Simulation summary

According to r²SCAN shifted to the HSE06 gap + SOC, orthorhombic RbPo (Pbam) has a direct-transition absorption onset at α = 10 × 10⁴ cm⁻¹ of 1.43 eV and an ideal solar cell efficiency η (thickness L = 0.5 μm, direct absorption) of 25.3 %. At the r²SCAN+U shifted to the HSE06 gap level, Rb2PbNiF6 (Fm-3m) shows a direct-transition absorption onset at α = 10 × 10⁴ cm⁻¹ of 5.75 eV, a 589 nm absorption coefficient due to k-conserving transitions of 0.00 per μm and an ideal solar cell efficiency η (thickness L = 0.5 μm, direct absorption) of 0.0 %. According to r²SCAN shifted to the HSE06 gap, cubic Ag3SO4F (P-43m) has a direct-transition absorption onset at α = 10 × 10⁴ cm⁻¹ of 6.13 eV, a 589 nm absorption coefficient due to k-conserving transitions of 0.00 per μm and an ideal solar cell efficiency η (thickness L = 0.5 μm, direct absorption) of 0.1 %. According to r²SCAN+U shifted to the HSE06 gap, cubic CrRb3F6 (Fm-3m) has a direct-transition absorption onset at α = 10 × 10⁴ cm⁻¹ of 8.87 eV, a 589 nm absorption coefficient due to k-conserving transitions of 0.00 per μm and an ideal solar cell efficiency η (thickness L = 0.5 μm, direct absorption) of 0.0 %. According to r²SCAN+rVV10 shifted to the HSE06 gap, cubic cesium hexachloroprotactinate(IV) (Fm-3m) has a direct-transition absorption onset at α = 10 × 10⁴ cm⁻¹ of 6.81 eV, a 589 nm absorption coefficient due to k-conserving transitions of 0.00 per μm and an ideal solar cell efficiency η (thickness L = 0.5 μm, direct absorption) of 0.0 %. According to r²SCAN shifted to the HSE06 gap, cubic zirconium vanadate (Pa-3) has a direct-transition absorption onset at α = 10 × 10⁴ cm⁻¹ of 4.40 eV, a 589 nm absorption coefficient due to k-conserving transitions of 0.00 per μm and an ideal solar cell efficiency η (thickness L = 0.5 μm, direct absorption) of 0.0 %. At the r²SCAN shifted to the HSE06 gap level, cubic NbInRa2O6 (Fm-3m) shows a direct-transition absorption onset at α = 10 × 10⁴ cm⁻¹ of 5.44 eV, a 589 nm absorption coefficient due to k-conserving transitions of 0.00 per μm and an ideal solar cell efficiency η (thickness L = 0.5 μm, direct absorption) of 0.0 %. At the r²SCAN+rVV10 shifted to the HSE06 gap level, cubic HgRb2Se (Fm-3m) shows a direct-transition absorption onset at α = 10 × 10⁴ cm⁻¹ of 2.86 eV, a 589 nm absorption coefficient due to k-conserving transitions of 0.00 per μm and an ideal solar cell efficiency η (thickness L = 0.5 μm, direct absorption) of 6.5 %. According to r²SCAN+U shifted to the HSE06 gap, monoclinic CrAuO4 (P21/m) has a direct-transition absorption onset at α = 10 × 10⁴ cm⁻¹ of 1.13 eV and an ideal solar cell efficiency η (thickness L = 0.5 μm, direct absorption) of 32.6 %. According to r²SCAN+rVV10 shifted to the HSE06 gap, Cs2N2Br (C2/m) has a direct-transition absorption onset at α = 10 × 10⁴ cm⁻¹ of 1.54 eV and an ideal solar cell efficiency η (thickness L = 0.5 μm, direct absorption) of 21.2 %. At the r²SCAN shifted to the HSE06 gap level, cubic NdK2IO6 (Fm-3m) shows a direct-transition absorption onset at α = 10 × 10⁴ cm⁻¹ of 5.85 eV, a 589 nm absorption coefficient due to k-conserving transitions of 0.00 per μm and an ideal solar cell efficiency η (thickness L = 0.5 μm, direct absorption) of 0.0 %. According to r²SCAN shifted to the HSE06 gap, cubic Zn3Cu3Te2O12 (I213) has a direct-transition absorption onset at α = 10 × 10⁴ cm⁻¹ of 3.64 eV, a 589 nm absorption coefficient due to k-conserving transitions of 0.00 per μm and an ideal solar cell efficiency η (thickness L = 0.5 μm, direct absorption) of 3.1 %. At the r²SCAN+rVV10 shifted to the HSE06 gap level, cubic IrKRb2Br6 (Fm-3m) shows a direct-transition absorption onset at α = 10 × 10⁴ cm⁻¹ of 4.69 eV, a 589 nm absorption coefficient due to k-conserving transitions of 0.00 per μm and an ideal solar cell efficiency η (thickness L = 0.5 μm, direct absorption) of 1.2 %. According to r²SCAN+rVV10 shifted to the HSE06 gap, cubic SnEuCs2Cl6 (Fm-3m) has a direct-transition absorption onset at α = 10 × 10⁴ cm⁻¹ of 3.01 eV, a 589 nm absorption coefficient due to k-conserving transitions of 0.00 per μm and an ideal solar cell efficiency η (thickness L = 0.5 μm, direct absorption) of 6.2 %. At the r²SCAN shifted to the HSE06 gap level, cubic Li6HO5P (F-43m) shows a direct-transition absorption onset at α = 10 × 10⁴ cm⁻¹ of 5.95 eV, a 589 nm absorption coefficient due to k-conserving transitions of 0.00 per μm and an ideal solar cell efficiency η (thickness L = 0.5 μm, direct absorption) of 0.0 %. At the r²SCAN+U shifted to the HSE06 gap level, cubic TiMnBa2O6 (Fm-3m) shows a direct-transition absorption onset at α = 10 × 10⁴ cm⁻¹ of 3.03 eV, a 589 nm absorption coefficient due to k-conserving transitions of 0.00 per μm and an ideal solar cell efficiency η (thickness L = 0.5 μm, direct absorption) of 5.4 %.